formula; symmetry; system; method; remark; isotropic part of the ¹⁹⁷Au hyperfine tensor [MHz]; ¹⁹⁷Au hyperfine anisotropy parameter (A∥ − a_iso)/2 [MHz]
diamond cubic Si; Fd-3m; aluminum–gold defect pair (AlSi–AuSi), charge -1, spin 1/2, about Cs symmetry, nucleus: Au with 3 Si at 2.36 to 2.40 Å and 1 Al at 2.53 Å, part of the defect, 2.4 Å from the atom with the most spin; DD-PBE0 on HSE06 geometries; "transition-metal guests' couplings missed their lab check; the orbital term is left out, and may be large"; -27.7; 17.3